{"formula": "Cu5Ta", "sg": "P-62m", "xc": "r2SCAN+SOC", "ΔHf [eV atom⁻¹]": 0.09}
{"formula": "ordered BaGa1.5Al0.5", "sg": "Cm", "xc": "PBEsol", "average first-shell bond length around the Ga site [Å]": 2.620}
{"formula": "AuCuF6", "sg": "R-3", "xc": "LDA", "remark": "doubtful: it includes the strain energy of another functional's geometry", "ΔHf [eV atom⁻¹]": -1.33}
{"formula": "BaAuIn2Si", "sg": "I4mm", "xc": "PET-OMat-S (machine-learned potential)", "remark": "without LO-TO splitting", "maximum zone-center phonon frequency (no LO-TO splitting) [cm^-1]": 265}
{"formula": "Bi4HgIn4Se", "sg": "R3m", "xc": "PBEsol", "remark": "without LO-TO splitting", "maximum zone-center phonon frequency (no LO-TO splitting) [cm^-1]": 189}
{"formula": "BGaIn2P2Sb2", "sg": "Pmm2", "xc": "HSE06", "electronic density of states near the Fermi level (within about 0.2 eV) [states/eV per atom]": 0.063}
{"formula": "ScNbO4", "sg": "C2/m", "xc": "r2SCAN+D3(BJ)-ATM", "ΔHf [eV atom⁻¹]": -3.35}
{"formula": "MoNb2Ti", "sg": "F-43m", "xc": "LDA", "average volume per atom [A^3/atom]": 16.0}
{"formula": "Cl2HK", "sg": "R-3m", "xc": "HSE06", "average volume per atom [A^3/atom]": 31.5}
{"formula": "Sr2AuP", "sg": "R-3m", "xc": "PBEsol+D3", "remark": "doubtful: it relaxed to a cell whose proportions differ from the given one's by over 8%", "bulk modulus K [GPa]": 28}
{"formula": "AgAu2Cu3In2", "sg": "C222", "xc": "r²SCAN", "ΔHf [eV atom⁻¹]": -0.05}
{"formula": "MgInGa4S8", "sg": "F-43m", "xc": "PBEsol", "ΔHf [eV atom⁻¹]": -0.70}
{"formula": "Cl6Pb2V", "sg": "C2/m", "xc": "HSE06", "magnetic moment [μ_B/atom]": 0.33}
{"formula": "ordered Ba0.2Sr0.6Ca0.2O", "sg": "Cm", "xc": "vdW-DF3-opt2", "remark": "doubtful: the cell and its end members may not have kept one structure", "excess enthalpy over a mechanical mixture of I4/m Sr4CaO5 and I4/m Ba4CaO5 [meV atom⁻¹]": 20.51}
{"formula": "Al4AsSb3", "sg": "Amm2", "case": "at 1 GPa", "xc": "revTPSS", "average volume per atom [A^3/atom]": 27.3}
{"formula": "InGa2P3", "sg": "I-4m2", "case": "-3% biaxial strain in the (001) plane", "xc": "r²SCAN", "total energy per atom referenced to zero strain [meV atom⁻¹]": 17.07, "mean in-plane stress σ∥ (positive = tensile) [GPa]": -4.260}
{"formula": "Co2NbV", "sg": "P4/mmm", "xc": "r²SCAN", "lattice parameter along the a axis [Å]": 2.670, "lattice constant c [Å]": 3.547, "ρ [g/cm³]": 8.591, "average nearest-neighbour interatomic distance [Å]": 2.591, "average distance between V and its 12 nearest neighbours [Å]": 2.617, "average distance between Nb and its 12 nearest neighbours [Å]": 2.617}
{"formula": "SrCo2Ga2", "sg": "I4/mmm", "xc": "r²SCAN", "remark": "without LO-TO splitting", "maximum zone-center phonon frequency (no LO-TO splitting) [cm^-1]": 290}
{"formula": "ordered ZrSi0.5Ge0.5O4", "sg": "I-4m2", "xc": "PBEsol", "ΔHf [eV atom⁻¹]": -2.91}
{"formula": "Ge2MoNb", "sg": "Imm2", "xc": "r²SCAN", "ΔHf [eV atom⁻¹]": -0.10}
{"formula": "Al5N2Sb3", "sg": "Imm2", "xc": "PET-OMat-S (machine-learned potential)", "bulk modulus K [GPa]": 73}
{"formula": "ordered Hf0.5Ti0.5GeSi", "sg": "C2", "xc": "PBEsol", "room-temperature resistivity [μΩ·cm]": 13.1}
{"formula": "Be2MgS2Se", "sg": "Cc", "case": "+1.2% axial strain in the [001] direction", "xc": "r2SCAN+D4", "theoretical band gap [eV]": 3.39}
{"formula": "CdIr2Nb", "sg": "P4/mmm", "xc": "SevenNet-0 (machine-learned potential)", "lowest zone-center optical phonon frequency (negative if imaginary) [cm^-1]": 69.13}
{"formula": "Cs2InP", "sg": "Amm2", "xc": "r²SCAN", "average volume per atom [A^3/atom]": 42.1}
{"formula": "Al2GaN3", "sg": "Imm2", "case": "biaxial ε∥ = +2%, (001) plane", "xc": "r²SCAN", "total energy per atom referenced to zero strain [meV atom⁻¹]": 7.230, "mean in-plane stress σ∥ (positive = tensile) [GPa]": 5.389}
{"formula": "Au3BiSe4", "sg": "C2/m", "xc": "HSE06", "average volume per atom [A^3/atom]": 23.9}
{"formula": "AgRh2Sc3", "sg": "P4/mmm", "xc": "MACE-MPA-0 (machine-learned potential)", "lowest zone-center optical phonon frequency (negative if imaginary) [cm^-1]": 71.96}
{"formula": "CSnV2", "sg": "R-3m", "xc": "LDA", "theoretical band gap [eV]": 0.00}
{"formula": "Ba2Mg2OP2", "sg": "P6_3/mmc", "xc": "PBEsol", "second-order elastic constant C13 [GPa]": 29.66, "second-order elastic constant C33 [GPa]": 88.84, "second-order elastic constant C44 [GPa]": 43.01, "ν_VRH": 0.258, "speed of sound (longitudinal, polycrystalline) [km/s]": 4.971, "transverse acoustic velocity vT in polycrystalline form [km/s]": 2.838}
{"formula": "Au2InPd", "sg": "P4/mmm", "xc": "PBEsol", "electronic density of states near the Fermi level (within about 0.2 eV) [states/eV per atom]": 0.423, "⟨vF⟩ [10⁵ m/s]": 7.023, "G_VRH [GPa]": 31.10, "polycrystalline Young's modulus (Hill) [GPa]": 87.50, "second-order elastic constant C11 [GPa]": 183.4, "second-order elastic constant C12 [GPa]": 138.6}
{"formula": "AgAl2CuS4", "sg": "I-42m", "xc": "LDA", "average volume per atom [A^3/atom]": 18.8}